Calculated properties

1. Os in P6<sub>3</sub>/mmc, hexagonal, free-standing 1.78 nm thick (11-20) film, 13-atomic-layer-thick film: PBEsol on rescaled r2SCAN geometries (remark: not checked against measurements; the relaxation wasn't fully converged) excess energy over the bulk crystal (0 K) 0.450 eV/atom, excess energy per nominal surface area (0 K) 4.60 J/m²
2. bare TiN(100) surface, reaction MoO2Cl2 → MoO2Cl2* (between the inhibitors) at a full inhibitor layer of butylamine (bound by BuNH2 → C4H10N* + ½ H2; 5.6 per nm²), 1.78 nm² supercell, gas pressure 10 Pa: transition-state theory on optB88-vdW//r2SCAN+rVV10 (remark: not checked against measurements; from a constrained structure, not a true saddle; the top may be a constrained point on the way into the layer; with estimated vibrations) log10 of the net rate per site in s⁻¹, ignoring competing reactions (250 °C) -0.6, log10 of the net rate per site in s⁻¹, ignoring competing reactions (400 °C) -0.6, log10 of the net rate per site in s⁻¹, ignoring competing reactions (550 °C) -0.5
3. Si vacancy near the interface of HfO2/SiO2 on Si0.75Ge0.25(001) strained to Si, 7.3 Å into the Si0.75Ge0.25 from interface 1, the upper (001) face of Si0.75Ge0.25 against SiO2, at a site bonded to 2 Ge + 2 Si: HISS (remark: one site in one model; not converged with the cell's size; a charge may be bound only by the small cell; an unsure charge correction; the same calculation in HSE06 missed its lab check) transition level above valence band of Si0.75Ge0.25 (0/-4) 0.32 eV
4. reconstruction of the clean β-phase Ga<sub>2</sub>O<sub>3</sub> (010) face, after HCl adsorption (15.3 molecules nm⁻²), reaction HCl(g) → HCl(surface, split or whole), surface unit cell of 1.37 nm²: r2SCAN+rVV10 (remark: not checked against measurements; a rebuilt layer, which a real surface needn't reach) mean reaction energy (from zero up to this coverage) -1.09 eV, mean reaction energy (from 10.2 per nm² up to this coverage) -0.10 eV
5. cleavage of the RuFCl2–F bond in gas-phase RuF2Cl2: ωB97M-V//ωB97X-D3(BJ) (remark: not checked against measurements; a ground state's spin is unsure) bond dissociation energy at 0 K 3.08 eV
6. a-InGaZnO<sub>4</sub> at a low density of 4.75 g/cm³, O atom (bonded to 1 In, 1 Ga and 1 Zn at 1.78 to 2.05 Å), defect-free quenched configuration #3: r2SCAN with semicore states (remark: such values missed their lab check; a learned potential made the glass) quadrupole coupling C_Q of ¹⁷O 4.73 MHz
7. the aqueous reaction HF + Si(OH)3(OSi(OH)3) → SiF(OH)3 + Si(OH)4, undissociated molecules at 1 mol/L in pure water, no explicit solvent: ωB97M-V/SMD//B3LYP-D4 (remark: checked against only a few measurements; the continuum hydrates HF too weakly) Gibbs energy of reaction at 25 °C -34.1 kJ/mol, electronic energy of reaction -21.6 kJ/mol
8. gas-phase HCl activation by Ru(dmbd)(CO)<sub>2</sub> to form the oxidative addition product RuH(dmbd)Cl(CO)<sub>2</sub>, dmbd: 2,3-dimethylbutadiene: PBE0-D3(BJ)//ωB97X-D3(BJ) (remark: the same calculation in ωB97M-V missed its lab check on transition metals' reaction enthalpies; a species has a lower, rearranged form; the path may end in a higher isomer of the product) reaction enthalpy at 298 K -96.2 kJ/mol
9. Si–O bond cleavage in the silicon oxynitride cluster model Si(NHSiH<sub>3</sub>)<sub>2</sub>(OH)-OSiH<sub>3</sub> by HF together with H<sub>3</sub>O⁺ in aqueous solution, associative mechanism, 3 additional explicit waters, preformed etchant complex at 1 mol/L: ωB97M-V/C-PCM//B3LYP-D4 (remark: this method missed its lab check) Gibbs energy barrier at 25 °C (largest rise from the reactants or any minimum reached first) 41.4 kJ/mol, log10 of the Eyring rate per bond in s⁻¹ (25 °C, 1 mol/L of preassociated etchant) 5.5
10. Ni(CO)<sub>4</sub>(ads) → Ni(CO)<sub>3</sub>(ads) + CO(ads) on NiSi(010) (Ni–Si termination, axis order b < a < c): RPBE//rev-vdW-DF2 (remark: this method puts whole depositions too far uphill) reaction energy (each species adsorbed separately) -1.05 eV
11. the aqueous reaction HF + SiCl(SiH3)3 → HCl + SiF(SiH3)3, undissociated molecules at 1 mol/L in pure water, no explicit solvent: PBE0-D3(BJ)/SMD//B3LYP-D4 (remark: checked against only a few measurements; the continuum hydrates HF too weakly) Gibbs energy of reaction at 25 °C -1.6 kJ/mol
12. bare W(110) slab, bis(tert-butylimido)bis(dimethylamido)molybdenum adsorbed on a full inhibitor layer of trimethoxy(propyl)silane (bound by Si(nPr)(OMe)3 → SiC5H13O2* + CH2O* + ½ H2; 2.0 per nm²), less one molecule per cell,, 1.48 nm² surface unit cell: rev-vdW-DF2//r2SCAN+rVV10 (remark: not checked against measurements; the reference layer relaxed to a lower form) molecular adsorption energy (negative if bound) -1.35 eV
13. bare Cu(111) slab, reaction aniline → NHPh* + H* (by N-H scission), 0.88 nm² surface unit cell: r2SCAN+rVV10 (remark: this method missed its lab check on barriers) activation barrier (from the adsorbed state) 1.25 eV, transition-state energy (relative to the separated reactants) 0.07 eV
14. gaseous GaMe3(PH3): PBE0-D3(BJ) dipole moment 2.98 D, HOMO energy -6.99 eV, calculated HOMO-LUMO gap 6.46 eV, zero-point energy 349.3 kJ/mol, standard entropy at 298 K 435 J/(mol K), harmonic wavenumber of the strongest infrared band 741 cm-1
15. non-crystalline SiO<sub>2</sub> with 4.1 surface OH per nm², reaction O-H* + (O)2ZrCl2* → (O)3ZrCl* + HCl (later ligand exchange; following O-H* + ZrCl4 → O-ZrCl3* + HCl and then O-H* + O-ZrCl3* → (O)2ZrCl2* + HCl; the grafted Zr is bonded to two O and one OH of the surface), surface cell area 1.45 nm²: r2SCAN+rVV10 (remark: one patch of a glass that a learned potential made) H-Cl distance at the transition state (a bond that the reaction forms) 1.29 Å, O-H distance at the transition state (a bond that the reaction breaks) 2.17 Å, Zr-Cl distance at the transition state (a bond that the reaction breaks) 2.92 Å, lower bound on the transition state's imaginary frequency 78 cm-1
16. C in Fd-3m, cubic, substitutional chlorine, defect charge -1, spin magnetic moment 2 μ<sub>B</sub>: HSE06 (partly with r2SCAN force constants) + T-matrix (remark: not checked against measurements; leaves out scattering by the defect's spin or reorientation; from a small supercell, whose images affect the defect strongly) resonant phonon-scattering frequency 9.1 THz
17. an isolated pair of neutral O and Ta atoms, lowest electronic state found, relative to the separate atoms: scalar-relativistic LDA (remark: not checked against measurements; lacks spin-orbit coupling, which matters here) interaction energy (0.8 Å apart) 139.9 eV, interaction energy (0.9 Å apart) 76.66 eV, interaction energy (1 Å apart) 40.80 eV, interaction energy (1.1 Å apart) 19.58 eV, interaction energy (1.2 Å apart) 6.350 eV, interaction energy (1.3 Å apart) -1.684 eV
18. reaction Ir(CH2CHCHCH2)(Cp)* + O* → Ir(CH2CHCCH2)(Cp)* + OH* on Ir(111): harmonic transition-state theory on optB88-vdW//rev-vdW-DF2 (remark: the same calculation in rev-vdW-DF2 missed its lab check on barriers; a lower path, on which other bonds change too, may exist; no saddle was found on the path) log10 of the forward rate constant in s⁻¹ (200 °C, per site at unit coverages) 8.6, log10 of the forward rate constant in s⁻¹ (300 °C, per site at unit coverages) 9.6, log10 of the forward rate constant in s⁻¹ (400 °C, per site at unit coverages) 10.3, log10 of the backward rate constant in s⁻¹ (300 °C, per site at unit coverages) -14.7
19. *MoI<sub>4</sub> + *SiI<sub>3</sub> → *MoI<sub>3</sub> + *SiI<sub>4</sub> on Si-terminated Mo<sub>3</sub>Si(110): harmonic transition-state theory on optB88-vdW//rev-vdW-DF2 (remark: the same calculation in rev-vdW-DF2 missed its lab check on barriers; close to its periodic image, so may depend on the cell's size) log10 of the forward rate constant in s⁻¹ (200 °C, per site at unit coverages) 3.6, log10 of the forward rate constant in s⁻¹ (300 °C, per site at unit coverages) 5.2, log10 of the forward rate constant in s⁻¹ (400 °C, per site at unit coverages) 6.3, log10 of the backward rate constant in s⁻¹ (300 °C, per site at unit coverages) 2.8
20. CaLiSi<sub>2</sub> in Pnma, orthorhombic, DFT-r2SCAN optimised structure, b<sub>0</sub> < a<sub>0</sub> < c<sub>0</sub>: r2SCAN + Boltzmann transport with a constant mean free path (remark: this method missed its lab check; so anisotropic that a polycrystal's value can lie far from the mean) ordinary weak-field Hall coefficient at 295 K (negative if electron-like) (field along a) 4.49 ×10⁻¹⁰ m³/C, ordinary weak-field Hall coefficient at 295 K (negative if electron-like) (field along b) 7.84 ×10⁻¹⁰ m³/C, ordinary weak-field Hall coefficient at 295 K (negative if electron-like) (field along c) 4.60 ×10⁻¹⁰ m³/C, ordinary weak-field Hall coefficient at 295 K (negative if electron-like) (averaged over directions) 5.64 ×10⁻¹⁰ m³/C
21. S substituting for Cu at the coincidence interface of Al-terminated θ-CuAl2(001) with O-terminated α-quartz SiO2(0001), solute on the most open Cu site, one per 1.08 nm², 3:5 cell match, 15° rotation, SiO<sub>2</sub> strain 3.5% and -0.4%: r2SCAN (remark: not checked against measurements; an idealized interface, with no sites tried inside the SiO2; the partner has distorted; the solute relaxes over 1 Å off that site) segregation energy from a substitutional site in bulk CuAl2 (negative if bound) -2.39 eV
22. single-atom B adsorbate on the Ru(10-15) facet: r2SCAN+rVV10//rev-vdW-DF2 (remark: the same calculation in rev-vdW-DF2 missed its lab check) formation energy (against BH3(g) and H2(g)) -2.04 eV
23. HF + Si(OH)<sub>3</sub>(OGe(OH)<sub>3</sub>) → Si(OH)<sub>4</sub> + GeF(OH)<sub>3</sub> (in water), 1 molar in pure water, molecules treated as undissociated, explicit solvent omitted: ωB97M-V/SMD//B3LYP-D4 (remark: checked against only a few measurements; the continuum hydrates HF too weakly) Gibbs energy of reaction at 25 °C -26.5 kJ/mol, electronic energy of reaction -12.9 kJ/mol
24. diamond cubic Si, pair made of a silicon vacancy and substitutional tin, charge-state-specific ground-state geometry: DD-r2SCAN relaxation volume (charge +1, Fermi level at the valence band top) -9.7 Å³, relaxation volume (charge +1, Fermi level at the conduction band bottom) -12.4 Å³, slope of the formation energy with tensile biaxial strain in the (001) plane (charge +1, Fermi level at the valence band top, minimum over orientations) 55 meV/%, slope of the formation energy with tensile biaxial strain in the (001) plane (charge +1, Fermi level at the valence band top, maximum over orientations) 86 meV/%, slope of the formation energy with tensile strain under uniaxial stress along [110] (charge +1, Fermi level at the valence band top, minimum over orientations) -49 meV/%, slope of the formation energy with tensile strain under uniaxial stress along [110] (charge +1, Fermi level at the valence band top, maximum over orientations) 101 meV/%